Simulation summary

| Compound | Symmetry | System | Method | Remark | Result |
|---|---|---|---|---|---|
| free-standing TiO₂(110) thin film (rutile, P42/mnm, 6 cation layers) | - | 2×1 supercell, non-passivated, 2 Dy_Ti and 1 V_O in each 38 Å² cell, dopants placed in the outermost cation layer | r²SCAN+rVV10 | not checked against measurements; includes a lasting rearrangement of the host; the k-mesh can miss a band edge; 4f levels left out | ionisation energy (face near the dopants) 7.08 eV; ionisation energy (far face) 7.58 eV; electron affinity (face near the dopants) 4.81 eV; electron affinity (far face) 5.32 eV; theoretical band gap (counting any surface states) 2.3 eV |
| ligand redistribution Ta(CH₃)F₄(g) + Al(CH₃)₃(g) → Ta(CH₃)₂F₃(g) + Al(CH₃)₂F(g) | - | - | PW6B95-D3(BJ)//ωB97X-D3(BJ) | not checked against measurements | reaction enthalpy at 298 K -22.5 kJ/mol |
| a shorted capacitor of wurtzite Al0.67Sc0.33N (0001) between Ti-ended TiN(111) electrodes | - | 8 cation planes thick, ordered alloy with zigzag chains of the rarer cation, rock-salt TiN strained to fit the film, abrupt single-domain model, with 1/3 H added for each outermost cation at its top interface, polarized away from the top interface | r²SCAN+rVV10 | the same calculation in HSE06 missed its lab check; the electrode is strained by up to 5.6% | electron barrier (interface that the polarization points away from) 0.76 eV; electron barrier (interface that the polarization points toward) 1.79 eV; hole barrier (interface that the polarization points away from) 2.66 eV; hole barrier (interface that the polarization points toward) 1.63 eV |
| midway stacking between AbC AbC and AbC BcA of parallel MgBr₂ on SnSe₂ | - | registry given bottom first, anions in caps, strained to a shared lattice constant a | optB86b-vdW | not checked against measurements | electrostatic potential step (vacuum above minus below) 124.0 mV |
| wurtzite Al₀.₆₇Sc₀.₃₃N(0001) capacitor with short-circuited W(110) electrodes | - | 8 cation planes thick, ordered alloy with zigzag chains of the rarer cation, bcc W strained to fit the film, abrupt single-domain model, with 1/3 N removed for each outermost cation at its top interface, polarized toward the top interface | TASK on r²SCAN+rVV10 geometries | not checked against measurements | shift of the top interface's electron barrier from the stoichiometric interface's -0.41 eV |
| β-Ga₂O₃ | - | complex formed by a lithium interstitial and substitutional beryllium on the gallium site, charge 0, at a 4-fold site of Ga, Cs symmetry, local vibrational mode: the 2nd highest of 2, shared by the defect's Li and Be | r2SCAN meta-GGA | - | share of the mode's kinetic energy (on the defect's Be) 0.50; share of the mode's kinetic energy (on the defect's Li) 0.23; share of the mode's kinetic energy (on an O 1.59 Å from the defect's Be) 0.08; share of the mode's kinetic energy (on an O 1.55 Å from the defect's Be, the higher in share of 2 such) 0.05; share of the mode's kinetic energy (on an O 1.55 Å from the defect's Be, the lower in share of 2 such) 0.05 |
| GaN | P6₃mc | cleavage along a (101̄0) plane doped with Al at Ga sites, B4 structure, planar density of aluminum atoms 1.51/nm², equivalent to 1 in 4 primitive cells of the plane, zero net cell charge, atomic layers 1.84 Å apart at the cleavage plane, each half ending in Ga and N | r2SCAN meta-GGA | not checked against measurements | change in the rigid work of separation per Al atom (from the pure crystal's) 0.47 eV; peak traction (in rigid separation) 37.8 GPa; relative change in the peak traction (from the pure crystal's) 1.3 % |
| cobalt at the coincidence interface joining Ir(111) to bcc Ta(110) | - | area per solute 0.77 nm², surface cell ratio 6:5, relative rotation 19.5°, residual Ta strain 0.8% / -1.3% | GGA-PBEsol | not checked against measurements; an idealized interface, with no sites tried inside the Ta | segregation energy from a substitutional site in bulk Ir (negative if bound) (most stable site) -0.06 eV |
| the gas-phase dissociative ionization e⁻ + AlCl2(OPh) → AlCl(OPh) + Cl⁺ + 2 e⁻ | - | - | CCSD(T)//ωB97X-D3(BJ) | not checked against measurements | thermochemical threshold energy at 0 K 17.92 eV |
| H₃O⁺-assisted cleavage of the Si–Ge bond by HF in water for the Si(OH)₃-GeH₃ cluster model of SiGe | - | explicit solvation by 3 extra waters, 1 molar etchant in preassociated form, associative channel | r²SCAN-D4/SMD//B3LYP-D4 | this method missed its lab check; in ωB97M-V/SMD it lies below a neighboring minimum, so is no barrier from that side | Gibbs energy of the third transition state relative to the separated reactants (2 H transfers, 25 °C) 50.2 kJ/mol |
| rock-salt ZnO with 4.17% Ce substitution and 4.17% compensating cation vacancies (both per cation site) | - | stress-free, Zn₄₄Ce₂O₄₈ SQS supercell, one configuration | r2SCAN meta-GGA | the same calculation in r2SCAN+rVV10 missed its lab check | energy relative to the wurtzite phase 168.8 meV per formula unit |
| Si–O bond-breaking reaction between H₃PO₄ and Si(OH)F₂-OH with participation of H₃O⁺ under aqueous conditions | - | explicit solvation by 3 extra waters, 1 molar etchant in preassociated form, associative channel | B3LYP-D4/C-PCM | this method missed its lab check | Gibbs energy rise at 25 °C (between the two points that set ωB97M-V's barrier) 31.8 kJ/mol |
| surface step H₂* → 2 H* over mixed Al/Ni-terminated NiAl(110) carrying 8.5 CH₃ per nm² | - | lateral cell area: 0.94 nm² | RPBE//rev-vdW-DF2 | not checked against measurements | reaction energy (each species adsorbed separately) -0.11 eV |
| the aqueous cleavage of the Ge-Si bond of Ge(OH)2-Si on an edge of a ten-atom cage cut from silicon and capped with H, as on a (100) face, with Si elsewhere (a cluster model of SiGe) by OH⁻ | - | 3 further explicit waters, etchant at 1 mol/L, associative path | ωB97M-V/SMD//B3LYP-D4 | this method missed its lab check; no saddle was found, so a constrained structure stands in for it | Gibbs energy of the second transition state relative to the separated reactants (Ge-Si breaks, 25 °C) 46.9 kJ/mol |
| AlHF(ads) → AlH(ads) + F(ads) on Al-terminated Ni₂Al₃(101̄1) | - | - | harmonic transition-state theory on r²SCAN+rVV10//rev-vdW-DF2 | the same calculation in rev-vdW-DF2 missed its lab check on barriers | log10 of the forward rate constant in s⁻¹ (200 °C) 9.2; log10 of the forward rate constant in s⁻¹ (300 °C) 9.8; log10 of the forward rate constant in s⁻¹ (400 °C) 10.2; log10 of the backward rate constant in s⁻¹ (300 °C, per site at unit coverages) 7.8 |
| aqueous conversion of [Sn(C2H3O2)(OH)(H2O)] (distorted trigonal pyramidal, singlet, ligand bound by 1 carboxyl O) to [Sn(C2H3O2)(OH)] (trigonal pyramidal, singlet, ligand bound by 2 carboxyl O) | - | balanced by liquid water; ligand, in any protonation state: acetate | ωB97M-V/SMD//B3LYP-D4 with no outer waters | not checked against measurements | standard Gibbs energy change at 25 °C 1.1 kJ/mol |